C1 Hf2 In8 (R-3m, No. 166); r2SCAN; mean atomic volume: 23 Å³ per atom
Ge1 O2 (I-42d, No. 122); r2SCAN; incompressibility: 28 GPa; vs lab value: Ge1 O2 (rutile type, P42/mnm): bulk modulus 250 GPa
Ba1 N2 Si1 (Cmce, No. 64), temperature: 300; r2SCAN; highest directional κ<sub>L</sub> at 300 K (r2SCAN): 9.72 W/(m·K); directionally averaged lattice thermal conductivity κ<sub>l</sub> at 300 K for a monoisotopic composition (Peierls–Boltzmann equation, r2SCAN): 7.67 W/(m·K); 4-phonon to total scattering rate ratio for heat-carrying modes (phonon BTE, r2SCAN, 300 K): 5.5 %; MFP below which phonons contribute 50% of κ<sub>lat</sub> at 300 K (r²SCAN, BTE): 28.3 nm; r2SCAN-BTE κ<sub>l</sub> ∥ a at 300 K: 9.72 W/(m·K); b-axis lattice thermal conductivity at 300 K from the Boltzmann transport equation with r2SCAN: 3.75 W/(m·K)
Ca3SiO4Br2 (P-1); r²SCAN+rVV10; ρ: 3.52 g cm⁻³; energy relative to the most stable decomposition products: 15 meV per atom; cohesive energy of the solid: 5.63 eV/atom